Task: estimate the PBEsol result for InAlB₂P₄ (Pm).
Answer: bulk modulus 96 GPa

Task: estimate the PBEsol result for Co₃Zn (P6̄m2).
Answer: bulk modulus 196 GPa

Q: What does PBEsol give for Sc4In2YN7 (R3m)?
A: The bulk modulus is 196 GPa.

Measurements on Au (fcc, Fm-3m) find a bulk modulus of 180 GPa.
Q: What does PBEsol give for hcp Au (P6₃/mmc)?
A: The bulk modulus is 174 GPa.

Task: estimate the PBEsol result for SrScF₅ (P1̄).
Answer: bulk modulus 49 GPa

Q: What does SevenNet-0 (machine-learned potential) give for SrBi2ZrO6 (R3)?
A: The bulk modulus is 67 GPa.

Q: What does rVV10 give for Ti₂SiPTe₂ (P4̄m2)?
A: The bulk modulus is 52 GPa.

Q: What does PBEsol give for CaPbSO6 (P312)?
A: The bulk modulus is 105 GPa.

Q: What does PBEsol give for HfSiC₂ (P6₃mc)?
A: The bulk modulus is 174 GPa.

Q: What does PBEsol give for TiNiGa (I4mm)?
A: The bulk modulus is 157 GPa.

Task: estimate the MACE-MPA-0 (machine-learned potential) result for VNi₂Zn (P4/mmm).
Answer: bulk modulus 165 GPa

Task: estimate the HSE03 result for PdAlSn (F-43m).
Answer: bulk modulus 105 GPa

Task: estimate the PET-OMAD-S (machine-learned potential) result for Sn5Si7 (P3m1).
Answer: bulk modulus 60 GPa

Task: estimate the PBEsol result for RbH₂PO₃S (Cm).
Answer: bulk modulus 25 GPa

Q: What does PBEsol give for Zr₃SiC (Pm3̄m)?
A: The bulk modulus is 151 GPa.

Task: estimate the SevenNet-l3i5 (machine-learned potential) result for BaSrLa₄Zn₂O₁₀ (I422).
Answer: bulk modulus 103 GPa

Q: What does PBEsol give for Rb₂SnCd₂Te₄ (C2/m)?
A: The bulk modulus is 21 GPa.

Q: What does r2SCAN give for delafossite AgAlO₂ (R3̄m) (at 6 GPa)?
A: The bulk modulus is 202 GPa.

Task: estimate the PBEsol result for Hf₃TiC₄ (I4/mmm).
Answer: bulk modulus 250 GPa

Task: estimate the PBEsol result for Lu₂B₃C (Imm2).
Answer: bulk modulus 207 GPa

Q: What does HSE06 give for Sr₂N₂H (C2/c)?
A: The bulk modulus is 41 GPa.

Q: What does rVV10 give for Ti₂MoS₅Se (P3m1)?
A: The bulk modulus is 45 GPa.

Q: What does HSE06 give for FeAuNi (I4mm)?
A: The bulk modulus is 126 GPa.

Task: estimate the optB88-vdW result for TiRuNiAl (F4̄3m).
Answer: bulk modulus 189 GPa